First-principles data

Co₂Cr (space group Cmcm) was studied in r²SCAN, where its density of states within about 0.2 eV of the Fermi level equals 1.062 states/eV per atom.